Simulation summary

| formula | space group | case | method | remark | Arrhenius activation energy of D$_c$ for the Cu antisite-vacancy pair at 300 °C, including defect formation and migration [eV] |
|---|---|---|---|---|---|
| CuAl$_2$ | I4/mcm, tetragonal | Cu excess of 0.2 at.% | PBEsol + dilute-defect thermodynamics | the same calculation in r2SCAN missed its lab check on diffusion in compounds; a lower path may exist | 1.65 |